Relaxed structures from a DFT study of the reaction AsHC(CH3)3* → AsH* + H* + CH2C(CH3)2(g) (β-hydride elimination; the group's β H atom goes to a surface P atom that is bonded to its site) at two bonded surface atoms (Ga-AsHC(CH3)3 and P-H) on otherwise clean GaP(110)

They can include metastable forms and reference structures, such as a clean host or a free molecule. Learned potentials proposed many of the starting structures, and made any amorphous part.

A slab (AsC4Ga30H23P30), relaxed in r2SCAN+rVV10 with the first 24 atoms held:
88
Lattice="11.5332 0 0 0 10.8736 0 0 0 27.5" pbc="T T F"
H 1.922 3.625 6
H 5.767 3.625 6
H 9.611 3.625 6
H 1.922 9.062 6
H 5.767 9.062 6
H 9.611 9.062 6
H 0 0.534 6.114
H 3.844 0.534 6.114
H 7.689 0.534 6.114
H 0 5.97 6.114
H 3.844 5.97 6.114
H 7.689 5.97 6.114
P 0 1.359 7.282
P 3.844 1.359 7.282
P 7.689 1.359 7.282
Ga 1.922 2.718 7.282
Ga 5.767 2.718 7.282
Ga 9.611 2.718 7.282
P 0 6.796 7.282
P 3.844 6.796 7.282
P 7.689 6.796 7.282
Ga 1.922 8.155 7.282
Ga 5.767 8.155 7.282
Ga 9.611 8.155 7.282
P 1.923 4.021 9.211
P 5.767 4.005 9.231
P 9.609 4.013 9.217
Ga 3.854 5.371 9.176
Ga 7.684 5.371 9.176
Ga 11.528 5.372 9.172
P 1.922 9.448 9.217
P 5.768 9.447 9.218
P 9.608 9.452 9.215
Ga 3.847 10.805 9.164
Ga 7.687 10.814 9.177
Ga 11.531 10.809 9.178
P 3.849 1.296 11.089
P 7.687 1.287 11.114
P 11.53 1.286 11.121
Ga 1.917 2.65 11.102
Ga 9.605 2.654 11.122
P 3.848 6.701 11.129
P 7.694 6.7 11.127
P 11.522 6.71 11.116
Ga 1.919 8.062 11.103
Ga 5.775 8.066 11.108
Ga 9.605 8.087 11.112
Ga 5.779 2.664 11.164
P 1.921 4.045 13.022
P 1.91 9.454 13.02
P 5.789 9.458 13.025
P 9.597 9.485 13.024
Ga 3.851 10.761 12.977
Ga 7.678 0.002 13.112
P 5.772 3.968 13.119
P 9.603 4.009 13.065
Ga 3.89 5.372 13.121
Ga 7.663 5.366 13.115
Ga 11.515 5.386 13.1
Ga 11.529 10.824 13.093
Ga 1.92 7.705 14.533
Ga 5.775 7.714 14.548
Ga 9.616 7.737 14.533
Ga 1.794 2.336 14.552
Ga 9.587 2.255 14.597
P 3.883 1.343 14.832
Ga 5.918 2.684 15.133
P 7.707 6.6 15.149
P 11.529 6.588 15.147
P 7.688 1.116 15.167
P 11.517 1.111 15.185
P 3.844 6.599 15.154
H 3.691 0.463 15.926
H 6.074 5.064 16.962
As 5.206 3.836 17.169
H 8.182 2.696 17.435
H 6.332 0.993 17.815
H 8.109 4.282 18.219
C 7.863 3.225 18.335
C 6.379 3.023 18.606
C 6.038 1.54 18.714
H 4.969 1.386 18.883
H 8.45 2.829 19.173
H 6.575 1.095 19.559
H 6.193 4.815 19.834
C 5.984 3.744 19.893
H 4.923 3.617 20.118
H 6.559 3.337 20.733

A slab (AsGa30H15P30), relaxed in r2SCAN+rVV10 with the first 24 atoms held:
76
Lattice="11.5332 0 0 0 10.8736 0 0 0 27.5" pbc="T T F"
H 1.922 3.625 6
H 5.767 3.625 6
H 9.611 3.625 6
H 1.922 9.062 6
H 5.767 9.062 6
H 9.611 9.062 6
H 0 0.534 6.114
H 3.844 0.534 6.114
H 7.689 0.534 6.114
H 0 5.97 6.114
H 3.844 5.97 6.114
H 7.689 5.97 6.114
P 0 1.359 7.282
P 3.844 1.359 7.282
P 7.689 1.359 7.282
Ga 1.922 2.718 7.282
Ga 5.767 2.718 7.282
Ga 9.611 2.718 7.282
P 0 6.796 7.282
P 3.844 6.796 7.282
P 7.689 6.796 7.282
Ga 1.922 8.155 7.282
Ga 5.767 8.155 7.282
Ga 9.611 8.155 7.282
P 1.925 4.019 9.209
P 5.767 4.006 9.229
P 9.609 4.017 9.211
Ga 0 5.372 9.17
Ga 3.851 5.374 9.178
Ga 7.683 5.374 9.181
P 1.925 9.45 9.218
P 5.766 9.441 9.225
P 9.608 9.45 9.217
Ga 0 10.807 9.178
Ga 3.849 10.805 9.166
Ga 7.684 10.805 9.165
P 0.002 1.287 11.122
P 3.851 1.29 11.095
P 7.682 1.288 11.094
Ga 1.922 2.649 11.101
Ga 9.611 2.647 11.106
P 0.001 6.722 11.105
P 3.841 6.698 11.136
P 7.693 6.701 11.14
Ga 1.926 8.08 11.117
Ga 5.765 8.057 11.118
Ga 9.61 8.079 11.113
Ga 5.766 2.666 11.159
P 1.919 4.042 13.011
P 9.611 4.041 13.016
P 1.916 9.467 13.047
P 9.626 9.466 13.037
Ga 3.852 10.793 13.011
Ga 7.682 10.773 12.997
P 5.768 3.96 13.115
Ga 3.889 5.371 13.131
Ga 7.645 5.376 13.138
Ga 11.532 5.408 13.083
P 5.762 9.425 13.059
Ga 0.002 10.847 13.107
Ga 1.801 2.338 14.54
Ga 1.926 7.692 14.539
Ga 9.599 7.698 14.537
Ga 9.733 2.347 14.555
Ga 5.766 7.656 14.582
P 3.883 1.386 14.874
P 7.665 1.352 14.858
P 11.529 6.574 15.137
P 0.002 1.124 15.226
P 3.829 6.561 15.185
P 7.7 6.563 15.195
Ga 5.809 2.857 15.26
H 3.676 0.519 15.974
H 7.86 0.498 15.969
As 5.877 3.944 17.312
H 7.356 3.561 17.384
